With r2SCAN+rVV10, we obtain for an inhibitor layer of (tert-butyl)(dimethylamino)dimethylsilane (bound by SiMe2(tBu)(NMe2) → SiC8H20N* + ½ H2) on clean Ru(0001) surface (lateral cell area: 1.57 nm²) (remark: this method missed its lab check on layers' densities and losses) a saturation coverage (until sites run out or further molecules gain over 1.1 eV less than the first) of 1.9 molecules per nm².

With HSE06-D3(BJ)//r2SCAN+rVV10, we obtain for an inhibitor layer of benzoic acid (bound by PhCOOH + OH* → C7H5O2* + H2O) on amorphous HfO2 surface bearing 6.7 OH groups per nm² (lateral cell area: 1.19 nm²) (remark: r2SCAN+rVV10 missed its lab check on layers' densities and losses; one patch of a glass that a learned potential made) a saturation coverage (until sites run out or further molecules gain over 1.0 eV less than the first) of 5.0 molecules per nm².